Computed values

compound, space group, theory, result
CaZnGe2N4, I-4, r2SCAN shifted to the HSE06 gap, index of refraction at 589 nm for light polarized perpendicular to the c-axis 2.36; refractive index for 589 nm light polarised parallel to the c-axis 2.32
In6S7, P21/m, r2SCAN shifted to the HSE06 gap, refractive index in the long-wavelength limit 2.90; high-frequency dielectric constant ε_∞ 8.40; n at 589 nm 3.29; long-wavelength refractive-index anisotropy 0.076; double refraction for 589 nm light 0.233; direct absorption edge (α = 1 μm⁻¹) 1.19 eV
K2Np2O7, Imma, r2SCAN+U, number of 3p electrons per potassium atom in filled states 6.0; band center ε_3p − E_VBM of occupied K states -11.55 eV; number of 6d electrons per neptunium atom in filled states 1.6; band center ε_6d − E_VBM of occupied Np states -3.16 eV; number of 5f electrons per neptunium atom in filled states 3.6; band center ε_5f − E_VBM of occupied Np states -1.37 eV
C16H12BrN3S, P-1, r2SCAN+rVV10, mean atomic volume 10.5 Å^3/atom
Cs2SrCeO4, P2/m, DFT-r2SCAN, E_form -2.64 eV atom⁻¹
Sc5Co4Ru, P4/mmm, DFT-r2SCAN, DOS at E_F 0.32 per eV per atom
Ni2CoSe4, Imma, DFT-r2SCAN, ⟨q_Bader⟩(Ni) 0.43 e; ⟨q_Bader⟩(Co) 0.56 e; ⟨q_Bader⟩(Se) -0.36 e
LiBeP, P4/nmm, DFT-r2SCAN, first-order pressure coefficient of the electronic gap -10.0 meV/GPa; calculated bandgap volume deformation potential α_V 0.64 eV; calculated derivative of the smallest direct gap with respect to ln V -0.44 eV; bulk modulus (K) 63.7 GPa
NiPd2Se4, C2/m, DFT-r2SCAN, CIELAB lightness 85; CIE a* -1; b* 8; CIELAB chroma 9
Sn5Sb4Te, Immm, r2SCAN+rVV10, CIELAB lightness 91; CIE a* 0.00; b* -2; CIELAB chroma 2
CeCuNpS4, P21/m, DFT-r2SCAN, net magnetic moment μ 0.00 Bohr magnetons per atom
Mn2Nb3VO12, Pc, r2SCAN+U, hole effective mass along a direction 3° from [10−1] 6.8 m_e; hole effective mass along the b axis 7.2 m_e; effective mass of holes at 20° to the bc-plane normal 16 m_e
IrCuIn4, I4/mcm, DFT-r2SCAN, 450 nm reflectance 46 %; 550 nm reflectance 52 %; 633 nm reflectance 60 %; 650 nm reflectance 60 %
Y8Sb3AsTe4, R-3m, r2SCAN+rVV10, density of states at the Fermi level with spin-orbit coupling 0.41 per eV per atom
C8H8N2OS, P-1, r2SCAN+rVV10, number of 2p electrons per carbon atom in filled states 2.6; band center ε_2p − E_VBM of occupied C states -5.77 eV; number of 1s electrons per hydrogen atom in filled states 0.6; band center ε_1s − E_VBM of occupied H states -6.59 eV; number of 2p electrons per oxygen atom in filled states 4.2; band center ε_2p − E_VBM of occupied O states -5.42 eV
LaFeSn3, I4mm, DFT-r2SCAN, (ρλ)_max (worst transport axis) 26.0 ×10⁻¹⁶ Ω m²; transport spin polarization P_t 39 %
SrMgRu2O8, P-3m1, DFT-r2SCAN, electron band mass 5.00 m_e
Zr2GeAs3, P-4m2, DFT-r2SCAN, "optical dielectric constant (real part, 633 nm) 8.4; imaginary permittivity ε″ at 633 nm 15"
Cs3La2CeSe6, C2/m, r2SCAN+rVV10, nearest-neighbour Ce–Se distance 3.00 Å; nearest-neighbour La–Se distance 3.03 Å; nearest-neighbour Cs–Se distance 3.61 Å
BaSr2MnCl8, P2/m, r2SCAN+U+rVV10, density of states effective mass for electrons 0.34 m_e; effective density of states for electrons at T = 300 K 4.9e+18 per cm³; ΔE to next CB (same spin) 0.96 eV; opposite-spin CB edge relative to the overall CB minimum 0.15 eV; hole mass 4.0 m_e; effective hole mass for density of states calculations 3.6 m_e
corundum-type Yb2S3, -, DFT-HSE06, max. abs. magnetic moment per Yb atom (within atomic spheres) 0.98 μ_B
Y2Rh5Zn2Sn, P4/mbm, DFT-r2SCAN, average volume of yttrium atoms by Bader partitioning 14.3 Å3; average volume of rhodium atoms by Bader partitioning 19.6 Å3; average volume of zinc atoms by Bader partitioning 11.8 Å3; average volume of tin atoms by Bader partitioning 17.9 Å3
InGa3Sn3, R-3, DFT-r2SCAN, number of 4p electrons per gallium atom in filled states 2.0; Ga 4p-band center vs. E_F (occupied states) -3.79 eV; number of 5s electrons per tin atom in filled states 1.6; Sn 5s-band center vs. E_F (occupied states) -6.56 eV; number of 5p electrons per tin atom in filled states 2.3; Sn 5p-band center vs. E_F (occupied states) -3.28 eV
PbAlAtO6, P312, DFT-r2SCAN, nearest-neighbour Al–O distance 1.92 Å; nearest-neighbour At–O distance 2.00 Å; nearest-neighbour Pb–O distance 2.56 Å